{"formula": "Cr₂(CN₂)₃", "sg": "#167", "case": "(10-11) facet, terminated by N over CN", "xc": "DFT (r2SCAN)", "surface energy [J/m²]": 1.0}
{"formula": "orthorhombic Cu₂ZnGeS₄", "case": "Li incorporated on the Zn sublattice", "xc": "r²SCAN with HSE06 band edges", "(0/−) thermodynamic transition level above the valence band edge [eV]": 0.09, "(0/−) thermodynamic transition level below the conduction band edge [eV]": 1.68}
{"formula": "BaNbS3", "sg": "P63/mmc", "case": "(10-10) surface, ending in BaS over 2 S", "xc": "DFT (r2SCAN)", "surface energy [J/m²]": 0.3}
{"formula": "CaIr₃Si₇", "sg": "#167", "case": "(10-11) facet, terminated by a half-occupied layer of IrSi over Si", "xc": "DFT (r2SCAN)", "E_vac − EF [eV]": 4.4}
{"formula": "ZnSe", "case": "Ti hopping between interstitial positions, 1+ charge state, unpaired electrons: 3", "xc": "RPA+ on r²SCAN's orbitals", "remark": "The search reached its limit of time before it had tried every likely hop, so a lower path is likelier than usual; If the spin changes on the way, to 1 unpaired electrons, the barrier in r2SCAN could be as low as 1.28 eV; this method missed its lab check", "Em (3D) [eV]": 1.47}
{"formula": "ordered ferroelectric Hf₀.₅Zr₀.₅O₂", "case": "Mg hopping between interstitial positions, 2+ charge state", "xc": "hybrid DFT (HSE06)", "remark": "this method missed its lab check", "migration energy Em parallel to [1 0 0] [eV]": 2.45}
{"formula": "Mg₂B₂O₅", "sg": "#2", "case": "H interstitial, under the most favorable growth conditions for the defect", "xc": "r²SCAN with HSE06 band edges", "defect formation energy ΔHD,q (q = +1, EF = EV) [eV]": -2.07, "defect formation energy ΔHD,q (q = -1, EF = EV) [eV]": 6.48}
{"formula": "BaNiCuAs2", "sg": "I-4m2", "case": "(101) surface, ending in half a plane of Ba over Ni", "xc": "DFT (r2SCAN)", "E_vac − EF [eV]": 2.6}
{"formula": "Bi₂₅GaO₃₉", "sg": "#1", "case": "Si incorporated on the Ga sublattice, under the most favorable growth conditions for the defect", "xc": "r²SCAN with HSE06 band edges", "defect formation energy ΔHD,q (q = +1, EF = EV) [eV]": -2.01, "defect formation energy ΔHD,q (q = -1, EF = EV) [eV]": 4.13}
{"formula": "6H-SiC", "case": "vacancy on the Si sublattice, 2b site (1/3, 2/3, 0.17)", "xc": "r²SCAN with HSE06 band edges", "(2+/+) thermodynamic transition level above the valence band edge [eV]": 1.44, "(+/−) thermodynamic transition level above the valence band edge [eV]": 1.92, "(+/−) thermodynamic transition level below the conduction band edge [eV]": 1.00, "(−/2−) thermodynamic transition level above the valence band edge [eV]": 2.60, "(−/2−) thermodynamic transition level below the conduction band edge [eV]": 0.32}
{"formula": "rhombohedral LaAlO₃", "case": "Cr hopping between interstitial positions, 2+ charge state, unpaired electrons: 4", "xc": "DFT (r2SCAN)", "Em (3D) [eV]": 1.91}
{"formula": "Si", "case": "Al substitutional complexed with an Au substitutional", "xc": "DFT (r2SCAN)", "(+/0) thermodynamic transition level above the valence band edge [eV]": 0.06, "(0/−) thermodynamic transition level above the valence band edge [eV]": 0.42, "(−/2−) thermodynamic transition level above the valence band edge [eV]": 0.80}
{"formula": "LuPS₄", "sg": "#14", "case": "(100) facet, terminated by S over S and S", "xc": "r²SCAN+rVV10", "displacement of surface sulfur atoms away from the middle of the slab [Å]": 0.00}
{"formula": "Ti₀.₉Zr₀.₁S₃", "sg": "#11", "case": "random mixed crystal", "xc": "r²SCAN+rVV10", "formation enthalpy [eV per atom]": -1.2}
{"formula": "Ba₃(BO₃)P", "sg": "#194", "xc": "DFT (r2SCAN)", "E_above_hull [meV/atom]": 0.0, "energy of cohesion [eV per atom]": 5.53, "ρ [g/cm3]": 4.65}
{"formula": "ScRh2Ge", "sg": "I4/mmm", "case": "(001) surface, ending in half a plane of Rh over ScGe", "xc": "DFT (r2SCAN)", "half the trace of the surface stress tensor (tensile positive) [N/m]": 1.1}
{"formula": "ordered Hg₀.₅Zn₀.₅S", "sg": "#115", "case": "vacancy on the S sublattice, under the most favorable growth conditions for the defect", "xc": "r²SCAN with HSE06 band edges", "remark": "further charges may be stable", "defect formation enthalpy with the Fermi energy at midgap [eV]": 1.13}
{"formula": "Ca₂PdO₄", "sg": "#55", "case": "O self-interstitial, Δμ from equilibrium with the host's decomposition products", "xc": "r²SCAN with HSE06 band edges", "remark": "further charges may be stable", "defect formation enthalpy with the Fermi energy at midgap [eV]": 1.19}
{"formula": "BaAg₂MgV₂O₈", "sg": "#147", "case": "Ho incorporated on the Ag sublattice", "xc": "r²SCAN with HSE06 band edges", "remark": "further charges may be stable", "number of unpaired spins in the +2 charge state (4f electrons not counted)": 0.00, "number of unpaired spins in the +1 charge state (4f electrons not counted)": 1, "number of unpaired spins in the 0 charge state (4f electrons not counted)": 2}
{"formula": "K₃Cd₂SbO₆", "sg": "#12", "case": "self-trapped hole (STH)", "xc": "DFT (r2SCAN)", "trapping energy [eV]": 0.38, "level energy relative to the VBM (E − E_VBM) [eV]": 0.99, "lattice distortion energy [eV]": 0.61, "activation energy for hopping [eV]": 0.06}
{"formula": "KPt₂S₃", "sg": "#166", "case": "vacancy on the S sublattice", "xc": "r²SCAN with HSE06 band edges", "emission bandwidth at 300 K for electron capture by a center of charge +1 [eV]": 0.28}
{"formula": "YbCuGa₃", "sg": "#12", "case": "(112) facet, terminated by Cu over Ga", "xc": "DFT (r2SCAN)", "half the trace of the surface stress tensor (tensile positive) [N/m]": 1.5}
{"formula": "c-In₂O₃", "case": "C incorporated on the O sublattice complexed with Zr incorporated on the In sublattice", "xc": "PBE0", "remark": "C_O–Zr_In(+7) may not be converged; the host may rearrange around C_O–Zr_In(+5); C_O–Zr_In(+5) may not be converged", "(7+/5+) thermodynamic transition level above the valence band edge [eV]": 1.42}
{"formula": "Ni₂Mn₃O₈", "sg": "#12", "case": "(100) facet, terminated by Ni over 4 O, from the bulk band edges", "xc": "r²SCAN+U", "E_vac − E_VBM [eV]": 5.8}
{"formula": "LiNbCl6", "sg": "R-3", "case": "W on Nb's site", "xc": "r²SCAN+rVV10 with HSE06 band edges", "remark": "The perfect crystal gains by a distortion that a defect or a carrier set off in another calculation, so it is probably unstable at 0 K, and these numbers are for the undistorted form", "(+/0) thermodynamic transition level above the valence band edge [eV]": 2.08, "(+/0) thermodynamic transition level below the conduction band edge [eV]": 1.04, "(0/−) thermodynamic transition level above the valence band edge [eV]": 2.84, "(0/−) thermodynamic transition level below the conduction band edge [eV]": 0.29}
{"formula": "C₃₂H₂₄N₂O₈Rh₂", "sg": "#12", "case": "(001) facet, terminated by H over C, 2 H, 2 C, 2 C, 2 H, C, H, C, C, 2 H and C₂O₂, from the bulk band edges", "xc": "r²SCAN+rVV10", "conduction band minimum below the vacuum level [eV]": 2.5}
{"formula": "ZnIn₂SnO₆", "sg": "#146", "case": "Zn hopping between interstitial positions, ion charge: 2, path: the easiest", "xc": "r²SCAN on a learned potential's paths", "activation barrier for hopping [eV]": 1.38}
{"formula": "NiPt", "sg": "C2/m", "case": "(20-1) surface, ending in Ni over Pt", "xc": "DFT (r2SCAN)", "E_vac − EF [eV]": 4.6}
{"formula": "Ba2In2O5", "sg": "Ima2", "case": "interstitial O, in the growth that favours it most", "xc": "r²SCAN with HSE06 band edges", "remark": "further charges may be stable", "defect formation energy ΔHD,q (q = -1, EF = EV) [eV]": 1.92, "defect formation energy ΔHD,q (q = -2, EF = EV) [eV]": 2.93}
{"formula": "monoclinic HfO₂", "case": "C incorporated on the O sublattice complexed with In incorporated on the Hf sublattice", "xc": "hybrid DFT (HSE06)", "remark": "the host may rearrange around C_O–In_Hf(+5)", "(5+/3+) thermodynamic transition level above the valence band edge [eV]": 2.33, "(5+/3+) thermodynamic transition level below the conduction band edge [eV]": 3.36}
{"formula": "sapphire (Al₂O₃)", "case": "Ga incorporated on the Al sublattice complexed with Mg incorporated on the Al sublattice", "xc": "DFT (r2SCAN)", "remark": "some electrons of Ga_Al–Mg_Al(-3) may be the host's own", "metastable (2−/3−) thermodynamic transition level above the valence band edge [eV]": 6.80}
{"formula": "Ca₂Ti₇O₁₆", "sg": "#148", "case": "(02-21) facet, terminated by O over 3 O and Ti", "xc": "DFT (r2SCAN)", "surface energy [J/m²]": 1.0}